First-principles data

cubic RbAu (Pm-3m, No. 221), face: (1 1 1); r²SCAN+rVV10; minimum surface energy among terminations of the (111) plane: 0.20 J/m2
cubic NbNi6Al (Pm-3m, No. 221), face: (1 1 1); r2SCAN; minimum surface energy among terminations of the (111) plane: 2.21 J/m2; work function of the most stable (111) termination: 4.97 eV
RbH (Pm-3m), face: (1 1 1); r²SCAN+rVV10; minimum surface energy among terminations of the (111) plane: 0.32 J/m2